Calculations on the (110) surface plane of NbRu₂Al in P4/mmm, tetragonal (t_film = 4.3 Å) with PBEsol yield a WF of 4.37 eV.